Computed values

Q: What does DFT-r2SCAN give for a BaSiP2O8(11-2) slab [C2/m] (terminated by O over O and 2 O, from the bulk band edges)?
A: The ionisation energy is 8.0 eV.

Task: estimate the DFT-HSE06 result for a sillenite TiBi12O20(310) slab (terminated by Bi (out of Bi2O3) over a half layer of O, 3 O, a half layer of O, O, BiO3 (out of Bi2O3) and Bi2O, from the bulk band edges).
Answer: ionisation energy 5.8 eV

Q: What does DFT-HSE06 give for a GaZn2CuTe4(110) slab [I-42m] (terminated by CuGaTe2 over Zn2Te2, from the bulk band edges)?
A: The ionisation energy is 5.3 eV.

Task: estimate the DFT-HSE06 result for an orthorhombic lanthanum gallate(011) slab (terminated by a half layer of O over a half layer of Ga, a half layer of O and LaO, from the bulk band edges).
Answer: ionisation energy 7.6 eV

Task: estimate the DFT-HSE06 result for a B1 magnesium selenide(311) slab (terminated by a half layer of Mg over Se, from the bulk band edges).
Answer: ionisation energy 5.4 eV

Q: What does DFT-r2SCAN give for a Be4Te3Se(001) slab [P-4m2] (terminated by a half layer of Be over Se, from the bulk band edges)?
A: The ionisation energy is 5.4 eV.

Task: estimate the DFT-r2SCAN result for the (110) surface of SrLaO2(O2) [Cm] (ending in O over O and Sr, from the bulk band edges).
Answer: ionisation energy 4.9 eV

Task: estimate the DFT-HSE06 result for a VO12S3(010) slab [P-1] (terminated by O over 4 O, from the bulk band edges).
Answer: ionisation energy 9.5 eV

Q: What does DFT-HSE06 give for a MoCaSr2O6(001) slab [P21/c] (terminated by O over 2 Sr, from the bulk band edges)?
A: The ionisation energy is 5.5 eV.

Task: estimate the DFT-HSE06 result for an AlScCO(10-10) slab [P63mc] (terminated by a half layer of Al2O2 over ScC, from the bulk band edges).
Answer: ionisation energy 4.4 eV

Q: What does DFT-HSE06 give for a Be2GeSiAs4(001) slab [I-4] (terminated by a half layer of As over BeSi, from the bulk band edges)?
A: The ionisation energy is 5.7 eV.

Task: estimate the DFT-r2SCAN result for an Y2CS(10-11) slab [R-3m] (terminated by a half layer of S over Y, from the bulk band edges).
Answer: ionisation energy 4.0 eV

Task: estimate the DFT-r2SCAN result for the (120) surface of PtSnS [Pca21] (ending in Pt over Sn2S2, from the bulk band edges).
Answer: ionisation energy 5.3 eV

Task: estimate the DFT-HSE06 result for a Ba2TeF2(101) slab [I4/mmm] (terminated by a half layer of Te over F, from the bulk band edges).
Answer: ionisation energy 5.5 eV

Task: estimate the DFT-HSE06 result for a RbSb2PO12S2(010) slab [P-1] (terminated by a half layer of O over a half layer of O and OS, from the bulk band edges).
Answer: ionisation energy 8.4 eV

Task: estimate the r²SCAN+U result for the (110) surface of Ca3Mo2O7 [Cc] (ending in O (out of CaO) over Ca (out of CaO) and MoO3, from the bulk band edges).
Answer: ionisation energy 4.0 eV

Q: What does DFT-HSE06 give for a CdNaSb(101) slab [Pnma] (terminated by NaSb over Na, from the bulk band edges)?
A: The ionisation energy is 3.7 eV.

Q: What does DFT-HSE06 give for the (100) surface of LaCuOS [P4/nmm] (ending in LaCuOS over LaCuOS, from the bulk band edges)?
A: The ionisation energy is 4.3 eV.

Task: estimate the r²SCAN+rVV10 result for a Cd7MgTe8(110) slab [F-43m] (terminated by Cd4Te4 over MgCd3Te4, from the bulk band edges).
Answer: ionisation energy 5.6 eV

Q: What does DFT-r2SCAN give for the (010) surface of SrCa3Sn2 [Pmc21] (ending in Ca over Sn, from the bulk band edges)?
A: The ionisation energy is 2.9 eV.

Q: What does r²SCAN+rVV10 give for a C20H26CoF8N4O10(001) slab [P-1] (terminated by a half layer of H over 2 H (out of FH2), CH (out of CFH) and H, from the bulk band edges)?
A: The ionisation energy is 4.5 eV.

Q: What does DFT-r2SCAN give for a bismuth niobate(011) slab [P-1] (terminated by O over O and O, from the bulk band edges)?
A: The ionisation energy is 7.6 eV.

Q: What does DFT-HSE06 give for the (20-1) surface of Ba2UO2(PO4)2 [C2/m] (ending in Ba over O, from the bulk band edges)?
A: The ionisation energy is 6.4 eV.

Task: estimate the DFT-HSE06 result for a GdTlTe2(10-17) slab [R-3m] (terminated by a half layer of Tl over Te, from the bulk band edges).
Answer: ionisation energy 3.9 eV